{"formula": "PbSnO3 (lead metastannate)", "sg": "C2/m", "xc": "r2SCAN+rVV10", "median optical excitation energy [eV]": 6.852, "relative energy vs. the Fd-3m polymorph [meV/atom]": -88.74}
{"formula": "HfTa2WO10", "sg": "P4", "case": "at 10 GPa", "xc": "SCAN", "median optical excitation energy [eV]": 7.889}
{"formula": "MgZn5SiO8", "sg": "Immm", "case": "on the lattice of Zn5CdSiO8", "xc": "PBEsol", "median optical excitation energy [eV]": 8.142}
{"formula": "Ag3ZrF7", "sg": "R3m", "xc": "PBEsol", "median optical excitation energy [eV]": 8.312}
{"formula": "C5N4", "sg": "R3c", "xc": "mTASK", "median optical excitation energy [eV]": 9.812}
{"formula": "BeZn3TeS3", "sg": "R3m", "case": "Cm order with 50% unlike pairs", "xc": "HSE06", "median optical excitation energy [eV]": 6.906}
{"formula": "SnS2O6", "sg": "P-3m1", "xc": "r2SCAN+D3(BJ)", "median optical excitation energy [eV]": 10.09}
{"formula": "SNF", "sg": "P-421c", "case": "at 2 GPa", "xc": "r2SCAN+D3(BJ)", "median optical excitation energy [eV]": 8.839}
{"formula": "Tl3SO3F3", "sg": "R3", "xc": "PBEsol", "median optical excitation energy [eV]": 5.922}
{"formula": "RhBiSe", "sg": "P2_13", "xc": "r2SCAN", "median optical excitation energy [eV]": 2.030}
{"formula": "InGaAl4Bi4P2", "sg": "Cm", "xc": "mTASK", "median optical excitation energy [eV]": 4.415}
{"formula": "Bi2AlS4I", "sg": "C2/m", "xc": "PBEsol", "median optical excitation energy [eV]": 3.769}